Task: estimate the r2SCAN+rVV10 result for K3Pr2ErTe6 (C2/m).
Answer: closest Er–Te contact distance 3.08 Å, closest Pr–Te contact distance 3.20 Å and closest K–Te contact distance 3.46 Å

Task: estimate the r²SCAN result for Cr2PdPt6 (C2/m).
Answer: nearest-neighbour Pt–Pt distance 2.66 Å, closest Cr–Pt contact distance 2.71 Å and closest Pd–Pt contact distance 2.74 Å

Task: estimate the r2SCAN+rVV10 result for La3YO (Pm-3m).
Answer: closest La–O contact distance 2.58 Å and closest La–Y contact distance 3.65 Å

Q: What does r2SCAN+rVV10 give for NaHgPbAs (F-43m)?
A: The closest Hg–Pb contact distance is 3.19 Å and the closest Na–As contact distance is 3.19 Å.

Q: What does r²SCAN give for ScRuAl (I4mm)?
A: The closest Ru–Al contact distance is 2.58 Å and the closest Sc–Ru contact distance is 2.77 Å.

Task: estimate the r²SCAN result for Au2InGe (Pmmn).
Answer: closest Au–Ge contact distance 2.67 Å and closest Au–In contact distance 2.85 Å

Task: estimate the r²SCAN result for La2Co2P2N (C2/m).
Answer: closest Co–N contact distance 1.90 Å, closest Co–P contact distance 2.23 Å and closest La–N contact distance 2.58 Å

Task: estimate the r²SCAN result for ordered ScHf2.5Zr2.5 (C2/m).
Answer: nearest-neighbour Hf–Hf distance 3.13 Å, closest Hf–Zr contact distance 3.15 Å, nearest-neighbour Zr–Zr distance 3.15 Å and closest Sc–Zr contact distance 3.18 Å

Q: What does r²SCAN give for V3W3Sn2 (R32)?
A: The closest V–W contact distance is 2.51 Å and the closest V–Sn contact distance is 2.75 Å.

Q: What does r²SCAN give for La3Ir4Sn4 (I-43m)?
A: The closest Ir–Sn contact distance is 2.54 Å and the closest La–Sn contact distance is 3.32 Å.

Task: estimate the r2SCAN+U result for K2InVF6 (P-1).
Answer: closest V–F contact distance 1.93 Å, closest In–F contact distance 2.55 Å and closest K–F contact distance 2.67 Å

Task: estimate the r²SCAN result for AcMn2H6 (P6/mmm).
Answer: closest Mn–H contact distance 1.76 Å and closest Ac–H contact distance 2.65 Å

Q: What does r2SCAN+rVV10 give for Tl7SbSe6 (R3)?
A: The closest Sb–Se contact distance is 2.61 Å and the closest Tl–Se contact distance is 2.62 Å.

Q: What does r²SCAN give for Eu2ScSbO6 (Fm-3m)?
A: The closest Sb–O contact distance is 1.97 Å, the closest Sc–O contact distance is 2.06 Å and the closest Eu–O contact distance is 2.85 Å.

Task: estimate the r²SCAN result for Y3Pd2Ag2 (Cmmm).
Answer: nearest-neighbour Pd–Pd distance 2.70 Å, closest Y–Pd contact distance 2.84 Å, closest Pd–Ag contact distance 2.85 Å and closest Y–Ag contact distance 3.14 Å

Task: estimate the r²SCAN result for Sr2RhCu3Ga4 (P-4m2).
Answer: closest Cu–Ga contact distance 2.47 Å, closest Rh–Ga contact distance 2.47 Å and closest Sr–Cu contact distance 3.24 Å